rev-vdW-DF2 run on SeS (P1), ε_biax = +2% in the (001) plane (remark: doubtful: it relaxed to a cell whose proportions differ from the given one's by over 8%) finished: hole mass (harmonic mean over directions) = 0.436 m_e, energy relative to the unstrained cell = 1.008 meV/atom, mean in-plane stress, positive in tension = 0.395 GPa
r²SCAN-L run on MgLi2GeS4 (I-42m), in the MgLi2SnS4 lattice finished: hole mass (harmonic mean over directions) = 1.745 m_e
PBEsol run on Al8PAs3Sb4 (C2), -1.5% uniaxial strain along [010] finished: hole mass (harmonic mean over directions) = 0.224 m_e
PBEsol run on Ca4Zr3O10 (I4/mmm) finished: hole mass (harmonic mean over directions) = 1.382 m_e
TPSS run on ordered Ga0.25Al0.75P0.75As0.25 (R3m), in the GaAl3P3Sb lattice finished: hole mass (harmonic mean over directions) = 0.274 m_e
mBJ run on Tl3TeO3F3 (R3) finished: hole mass (harmonic mean over directions) = 5.385 m_e, median energy of the optical transitions = 7.835 eV
r²SCAN+D3(BJ) run on N (Cmcm), at 4.5 GPa (remark: doubtful) finished: hole mass (harmonic mean over directions) = 2.907 m_e
r²SCAN run on Pb3Sn2O7 (R-3c) finished: hole mass (harmonic mean over directions) = 3.178 m_e
MS0 run on SrTa2O6 (P-31m) (remark: doubtful) finished: hole mass (harmonic mean over directions) = 5.073 m_e
rev-vdW-DF2 run on F (Fmmm), at 2 GPa (remark: doubtful) finished: hole mass (harmonic mean over directions) = 2.369 m_e
r²SCAN run on Be4CdTe5 (I-4m2) finished: hole mass (harmonic mean over directions) = 0.344 m_e, median energy of the optical transitions = 5.428 eV
HISS run on C3H12AlN (R3m), at 1 GPa (remark: doubtful) finished: hole mass (harmonic mean over directions) = 3.368 m_e
vdW-DF run on ZnAl4As4Te (R3m) finished: hole mass (harmonic mean over directions) = 0.324 m_e
PBEsol run on In6AlAs2P5 (Cm) finished: hole mass (harmonic mean over directions) = 0.116 m_e
TASK run on ordered Rb0.5K0.5CO (Cmcm), -1.5% uniaxial strain parallel to [010] (remark: doubtful) finished: hole mass (harmonic mean over directions) = 3.219 m_e
MS-B86bl run on HfZrTiO6 (I4mm) (remark: doubtful) finished: hole mass (harmonic mean over directions) = 0.639 m_e